Simulation summary

| Formula | Space group | Functional | Net magnetic moment [μB/atom] |
|---|---|---|---|
| Ti<sub>4</sub>Ta<sub>3</sub>Hg<sub>2</sub>B<sub>12</sub> (titanium tantalum mercury boride) | P-3m1 | DFT-r2SCAN | 0.00 |